{"formula": "InGaZnO4 (amorphous, low density, 5.24 g/cm³)", "case": "Zn atom (bonded to 4 O; 2.61 Å from the defect) at interstitial H (charge -1; as H on metal; nearest metals Zn at 1.6 Å, Zn at 2.6 Å, Ga at 2.7 Å, Zn at 3.1 Å and In at 3.1 Å)", "xc": "r²SCAN", "remark": "such values missed their lab check; a learned potential made the glass; usually not the lowest form at this charge; the sign means little, as η is near 1", "⁶⁷Zn quadrupole coupling constant (C_Q) [MHz]": 17.3, "quadrupolar asymmetry parameter ηQ": 0.92}